Calculated properties

crystal, space group, theory, remark, result
NbWSeS3, Pm, r2SCAN+rVV10, "metallic, and in good metals electrons carry most of the heat", bulk over shear modulus 1.54; longitudinal sound speed 3.98 km/s; transverse sound speed 2.34 km/s; mean sound speed 2.60 km/s; Debye temperature 288 K; minimum lattice thermal conductivity 0.67 W/(m K)
Hf4Fe3Pd, Pmmm, r2SCAN meta-GGA, -, nearest neighbours (Hf–Fe) 2.66 Å; nearest neighbours (Hf–Pd) 2.78 Å
Rb2YZn3F12, No. 166, r2SCAN meta-GGA, -, field gradient Vzz (Rb) -0.62 ×10²¹ V/m²; field gradient's asymmetry (Rb) 0.00; quadrupole coupling size (Rb) 2.00 MHz; highest NQR line (Rb) 0.999 MHz; field gradient Vzz (Y) 9.95 ×10²¹ V/m²; field gradient's asymmetry (Y) 0.00
Ba6Au3N2, No. 139, r2SCAN meta-GGA, -, states at the Fermi level 0.58 per eV per atom
Gd6PoO12, R-3, r2SCAN meta-GGA, -, formation energy -3.2 eV/atom
NaIn2UI6, No. 146, r2SCAN+U, -, nearest neighbours (U–I) 3.14 Å; nearest neighbours (Na–I) 3.18 Å; nearest neighbours (In–I) 3.47 Å
NaGdSe2, No. 166, r2SCAN+rVV10, -, electron mass (in the ab plane) 0.57 m_e; electron mass (along c) 0.74 m_e
Ni2CuSn, No. 59, r2SCAN meta-GGA, -, "electrons per atom (filled shells, Ni 3d) 9.0; band centre from the Fermi level (filled shells, Ni 3d) -1.86 eV; electrons per atom (filled shells, Cu 3d) 9.7; band centre from the Fermi level (filled shells, Cu 3d) -3.23 eV; electrons per atom (filled shells, Sn 5s) 1.4; band centre from the Fermi level (filled shells, Sn 5s) -8.77 eV"
NiAu3Zn, No. 63, r2SCAN meta-GGA, -, states at the Fermi level per eV per atom of its element (Ni 3d) 0.95; states at the Fermi level per eV per atom of its element (Au 5d) 0.095; states at the Fermi level per eV per atom of its element (Zn 3d) 0.007
BaRhZn2Ge, No. 123, r2SCAN meta-GGA, -, field gradient Vzz (Zn) -12.9 ×10²¹ V/m²; field gradient's asymmetry (Zn) 0.24; quadrupole coupling size (Zn) 38.1 MHz; highest NQR line (Zn) 11.3 MHz; field gradient Vzz (Ge) -20.9 ×10²¹ V/m²; field gradient's asymmetry (Ge) 0.00
CaPtInSn, Cmc21, r2SCAN meta-GGA, -, interband ε2 (0.5 eV) 39; interband ε2 (0.75 eV) 31; interband ε2 (1 eV) 27; interband ε2 (1.25 eV) 23; interband ε2 (1.5 eV) 19; interband ε2 (2 eV) 17
Eu(SO4)(OH), No. 14, r2SCAN meta-GGA, -, electron mass (at 3° from a) 12 m_e
K3Sm2TbTe6, C2/m, HSE06 hybrid DFT, 4f levels left out, theoretical band gap 1.9 eV
La3Co, No. 62, r2SCAN meta-GGA, -, bulk modulus 31 GPa
SrCa2MgNi, No. 123, r2SCAN meta-GGA, -, nearest neighbours (Mg–Ni) 2.65 Å; nearest neighbours (Ca–Ni) 2.73 Å; nearest neighbours (Sr–Ca) 3.80 Å
Ba2ScIrO6, No. 225, r2SCAN meta-GGA, -, log moment slope with log volume 0.10; hydrostatic bulk modulus 164 GPa
cesium hexachlorouranate(IV), No. 164, HSE06 hybrid DFT, -, theoretical least direct gap 3.28 eV
V6O7F5, No. 5, r2SCAN+U, -, volume 11 Å³/atom
Ir3Zn22, No. 12, r2SCAN meta-GGA, -, states at Fermi level with spin-orbit coupling 0.27 per eV per atom; cohesive energy with spin-orbit coupling 2.24 eV/atom
LaSc2O4, No. 227, r2SCAN meta-GGA, -, "electrons per atom (filled shells, O 2p) 4.9; band centre from the Fermi level (filled shells, O 2p) -6.38 eV"
Ti2Fe3Si, P63/mmc, r2SCAN meta-GGA, -, reflectance (450 nm) 54 %; reflectance (550 nm) 59 %; reflectance (633 nm) 58 %; reflectance (650 nm) 58 %
Ra2SrSe3, No. 164, r2SCAN+rVV10, -, energy above hull 22 meV/atom; cohesive energy 4.51 eV/atom; density 5.93 g/cm³; formation energy with spin-orbit coupling -2.276 eV/atom
BaZn2Al, Cmcm, r2SCAN meta-GGA, elastically unstable, density 4.98 g/cm³
Pr5Co2B6, No. 166, r2SCAN meta-GGA, -, resistivity times mean free path along worst axis 119 ×10⁻¹⁶ Ω m²